Calculated properties

Crystal, Space group, System, experiment, Functional, Result
HfZrN2, R-3m, spin-orbit: if heavy, -, "Ziman's formula (on r²SCAN's electron-phonon coupling, with PBEsol's spin-orbit correction)", "phonon-limited TCR at 300 K (r2SCAN, including any SOC correction) 0.409 % per K"
HfW₂O₈, C2/m, (001) slab, -, r2SCAN meta-GGA, valence band maximum below the vacuum level 9.43 eV
Mg₃As₂, Fdd2, -, "Mg3As2 (cubic, Ia-3): formation enthalpy -421 kJ/mol", r²SCAN+rVV10, formation enthalpy -0.72 eV/atom
LaB₃O₆, Pca2₁, -, -, HSE06 hybrid DFT, formation enthalpy -2.88 eV/atom
AgTiO(AsO₄), Pna2₁, temperature: 300, -, r²SCAN+rVV10, "r2SCAN BTE 4ph share of heat-carrying phonon scattering at T = 300 K 19.1 %; κ-weighted median phonon MFP (r2SCAN, BTE, 300 K) 0.8 nm"
SbSiTe₃, R-3, (0001) slab, -, r²SCAN+rVV10, valence band maximum below the vacuum level 4.95 eV
TaNb₆Al, Pmm2, (010) slab, -, r2SCAN meta-GGA, E_surf 2.35 J/m2
MgV2O4, I41/a, -, -, r²SCAN+U, exothermicity of the reaction with ice 0.14 eV per molecule
MgFeGe(PO₄)₃, R3c, -, -, r²SCAN+U, atomic volume 11.6 Å^3/atom
half-Heusler ZrRuTe, -, -, -, revTPSS, mass per unit volume 8.69 g cm⁻³
InSbS, C2/m, (100) slab, -, r²SCAN+rVV10, valence band maximum below the vacuum level 5.38 eV
CsK₂Sb, Fm-3m, -, -, r²SCAN+rVV10, formation enthalpy -0.59 eV/atom
CaBe₂As₂, P-3m1, -, -, r2SCAN meta-GGA, shear modulus G 55 GPa; Young's modulus 132 GPa
Sc₃HfN₄, Pm-3m, -, -, r2SCAN meta-GGA, atomic volume 11.3 Å^3/atom
GeSi₇C₈, P3m1, (10-10) slab, -, r2SCAN meta-GGA, E_surf 2.49 J/m2
K2Ge2O3, I213, -, -, r2SCAN meta-GGA, mass per unit volume 3.51 g cm⁻³; energy above the lowest-energy combination of other phases 57 meV/atom; atomization energy per atom 4.17 eV/atom